Computed values

Q: What does LAK with a full core hole on r2SCAN geometries give for the mean spectrum of 56 random O atoms in a-GaZnO (Ga:Zn = 1:2) (defect-free, 1 eV broadening, energy scale calibrated to ZnO's measured peak) (remark: not checked against measurements; a learned potential made the glass)?
A: The absorption cross-section at the only O K-edge peak is 1.04 Mb.

Task: estimate the r2SCAN with half a core hole result for an O atom (neighbours Ga at 1.87 Å (which has 4 O), Ga at 1.91 Å (5 O), Zn at 2.02 Å (4 O)) in a-In–Ga–Zn–O with cation ratio In:Ga:Zn = 1:1:4 (defect-free, quenched sample 6, 1 eV broadening, energy scale calibrated to ZnO's measured peak) (remark: not checked against measurements; a learned potential made the glass).
Answer: cross section at the 1st of 3 maxima in the O K-edge NEXAFS spectrum 1.19 Mb, σ_abs at O K-edge peak 2 of 3 1.22 Mb and O K-edge XANES intensity at the top of peak 3 of 3 (as a cross section) 0.67 Mb